Calculated properties

rhombohedral In3Ga2P2As3 (R3m), substitutional Si impurity at the As site (Si_As) (site 3 of 3), 16.7% Si; r2SCAN; calculated E_LUMO − E_HOMO: 0.000 eV
tetragonal Pb4SnS5 (I4/mmm), substitutional Bi impurity at the Pb site (Bi_Pb) (site 2 of 2), 25% Bi; PBEsol; calculated E_LUMO − E_HOMO: 0.000 eV
monoclinic Mg3Sb2 (C2/m), neutral Mg-site vacancy (V_Mg) (6-fold site), under -2% of biaxial strain in the (10-10) plane, 30-atom cell; PBEsol; calculated E_LUMO − E_HOMO: 0.000 eV
rhombohedral Si7Sb (R3m), close pair; PBEsol; calculated E_LUMO − E_HOMO: 0.000 eV
trigonal WMoS2Se2 (P3m1), substitutional Fe impurity at the Mo site (Fe_Mo), 1 in 4; HSE06; calculated E_LUMO − E_HOMO: 0.131 eV; total magnetic moment per cell: 2 μB; largest local spin magnetic moment μ_spin: 3.006 μB
rhombohedral BiAs (R3m), neutral Bi antisite on the As site (Bi_As), 32-atom cell; HSE06; calculated E_LUMO − E_HOMO: 0.000 eV
ZrHf3Se8 (P-4m2); PBE; calculated E_LUMO − E_HOMO: 0.000 eV
rhombohedral Sn2SbCl (R-3m); LDA; calculated E_LUMO − E_HOMO: 0.000 eV